Computed values

YPd$_3$Au$_4$ [Immm, no. 71], (100) surface plane, slab thickness = 9.9 Å | TM (remark: doubtful: it includes the strain energy of another functional's geometry) | surface energy per unit area 1.67 J m-2
Sr2Sb2Te [I4/mmm], (101) surface, 16.6 Å film | DFT-PBEsol | surface energy per unit area 0.44 J m-2
ZrMn$_2$P$_2$ [I4/mmm, no. 139], (100) surface plane, slab thickness = 7.6 Å | r2SCAN-L (remark: doubtful) | vacuum work function 4.41 eV
Zn2AgF5 [Cmcm] | DFT (r2SCAN) | cell volume per atom 12.9 A^3/atom
Pt3Al [Pm-3m], Ga substituting for Pt, 1 in 24 | DFT (r2SCAN) | substitutional energy -0.97 eV
Zn$_2$GeSiN$_4$ [Pm, no. 6], neutral Ge-on-Zn antisite (GeZn) (4-fold site), supercell size: 32 atoms, reference: pure elements | PET-OMat-S (machine-learned potential) | defect formation energy 2.20 eV
Hf6ZrC3N4 [C2/m], neutral C interstitial, 42-atom cell | DFT-PBEsol | DOS within ~0.4 eV of E$_F$ 0.245 states/eV per atom
MgNiZn$_{11}$ [P$\bar{1}$, no. 2], Ga replacing Zn (GaZn) (next to 10 Zn), 1 of 22 replaced | BEEF-vdW | substitutional energy 0.21 eV
Sc$_4$Ir$_2$Si, (0001)-oriented film, thickness ≈ 15 Å, indices referred to the ordered cell, Hf substituted for the outermost Sc | DFT-PBEsol | computed bandgap 0.00 eV
HfSi2C3 [Imm2], La substituting for Hf, 1 in 9 | hybrid DFT (HSE06) (remark: doubtful: it includes the strain energy of another functional's geometry) | substitutional energy 3.21 eV
Sr$_2$Cu$_2$Zn [Immm, no. 71], (100) surface plane, slab thickness = 8.5 Å | HISS | computed bandgap 0.00 eV
NaP [P2$_1$2$_1$2$_1$, no. 19], (001) surface plane, slab thickness = 15.1 Å | hybrid DFT (HSE06) | electron affinity (EA) 1.20 eV
ordered Hf$_2$Sn$_{0.5}$Ge$_{0.5}$ [P4/mcc, no. 124], (101) surface plane, slab thickness = 8.4 Å | DFT (LDA) | DOS within ~0.2 eV of E$_F$ 0.767 states/eV per atom
MAX-phase V$_2$GaC, Ir replacing Ga (Ir$_{Ga}$), 12.5% Ir doping | hybrid DFT (HSE06) | DOS within ~0.4 eV of E$_F$ 0.373 states/eV per atom
Sr$_2$MgRh$_4$Ge$_3$ [P$\bar{4}$m2, no. 115], neutral Ge vacancy defect (VGe) (5-fold site), supercell size: 30 atoms, reference: pure elements | MACE-MPA-0 (machine-learned potential) | defect formation energy 3.06 eV
La$_2$Al$_4$Sn$_3$Si [Amm2, no. 38] | DFT-PBEsol | E$_{form}$ -0.29 eV/atom
NiBi [Cmcm, no. 63], (100) surface plane, slab thickness = 9.2 Å | DFT (r2SCAN) (remark: doubtful) | DOS within ~0.2 eV of E$_F$ 0.566 states/eV per atom
NpN [Fm-3m], (001) surface, 4.8 Å film | DFT (r2SCAN) | vacuum work function 2.92 eV
YInO$_3$ [P6$_3$cm, no. 185], Te replacing In (TeIn), 1 of 6 replaced | DFT (r2SCAN) (remark: doubtful) | substitutional energy 3.97 eV
ordered PbSe$_{0.5}$Te$_{0.5}$ [P2/m, no. 10], (110) surface plane, slab thickness = 11.5 Å | DFT (r2SCAN) | surface energy per unit area 0.37 J m-2
MnSnSe$_4$ [C2/m, no. 12], atomically thin sheet, 2 monolayers | PBEsol+SOC | vacuum work function 5.63 eV
ZrTaW$_2$C$_4$ [P2$_1$/m, no. 11], (001) surface plane, slab thickness = 9.0 Å | DFT-PBEsol | vacuum work function 3.46 eV
K$_2$H$_2$AlOF$_5$ [Cmcm, no. 63], Ge replacing Al (GeAl), 1 of 4 replaced | hybrid DFT (HSE06) | substitutional energy 6.98 eV
Sr2ScNbO6 [P21/c], Cl substituting for O (site 2 of 3), 1 in 24 | DD-RSH-CAM (remark: doubtful) | net μ$_{spin}$ per cell 0.250 Bohr magnetons | maximum local spin moment 0.067 Bohr magnetons